Calculated properties

GGA-PBEsol predicts that Si4CGe3 (Amm2) (-0.5% uniaxial strain parallel to [010]) has a D(E) averaged from about 0.2 eV below to about 0.2 eV above EF of 0.123 states/eV per atom, an E_strain of 0.205 meV atom⁻¹ and a uniaxial stress (+ tensile, − compressive) of -0.762 GPa.